formula  system  theory  remark  ω<sub>harm</sub> [cm-1]
α-cristobalite SiO2(101) with 4.9 single silanols per nm²  band of the bend of OH bonded to Si (mixed with the Si-O stretch of OH bonded to Si; the higher in wavenumber of 2 such; one mode per cell) at the reacting site after the step O-SiMe3* + ZrCl4 → O-ZrCl3* + SiMe3Cl (earlier: SiMe3(NMe2) binds at O-H and loses NMe2 as HNMe2), 1.6 nm² cell  rev-vdW-DF2  such values missed their lab check in r2SCAN+rVV10; the product may have lower forms  896